DFT results

Al₄ZnAu₃Y₂ (P4̄m2, No. 115) was studied in DFT (r2SCAN), where its per-atom electron population of the occupied Al(3p) states equals 2.6 and its EF-referenced center of mass of the occupied Al 3p partial DOS equals -3.24 eV.

Within DFT (r2SCAN), Pt₄La₂SbAs₃ (P4̄m2, No. 115) is found to have a ρλ figure of merit along the worst transport axis of 46.1 ×10⁻¹⁶ Ω m².

ordered CuBr₀.₅Cl₀.₅ (I4̄2d, No. 122) was studied in DFT (r2SCAN), where its m* of holes parallel to the (001) plane equals 1.6 m0 and its effective mass of holes in the c direction equals 1.5 m0.

Within r2SCAN+rVV10, H₂BOF₃ (P2₁/c, No. 14) is found to have a H–O nearest-neighbor distance of 0.98 Å and a B–F nearest-neighbor distance of 1.37 Å.

Within DFT (r2SCAN), Au₈Ni₄Sr (I4/mmm, No. 139) is found to have a total magnetic moment per atom of 0.00 Bohr magnetons per atom.

Within r2SCAN shifted to the HSE06 gap, ZrSi₂O₆ (C2/c, No. 15) is found to have a refractive index (589 nm, 3° from c) of 1.68, an index of refraction for b-polarized light (589 nm) of 1.72 and a n(589 nm) nearly ⊥ bc of 1.74.

Within r2SCAN+rVV10, Ga₄BaSe₇ (Pmn2₁, No. 31) is found to have a hole eff. mass (b direction) of 0.48 m0, an a-axis hole mass mh,a of 5.1 m0 and an effective mass of holes in the c direction of 7.0 m0.

C₂₂H₂₀Ag₂F₆N₄O₆S₂ (P1̄, No. 2) was studied in r2SCAN+rVV10, where its hole band mass in a direction inclined at 7° to [001] equals 14 m0.